DFT results

* Co(0001) (clean surface), ordered monolayer of the phosphonic acid C11H23O3P (R-PO(OH)2 → RPO3H* + ½ H2, R = undec-10-enyl), grafting density 4.76 molecules/nm², 1 per simulation cell: r2SCAN+rVV10 on rev-vdW-DF2 geometries (remark: not checked against measurements; uncertain by about 0.2 μB) FM slab spin moment difference, coated minus uncoated 0.3 μB per molecule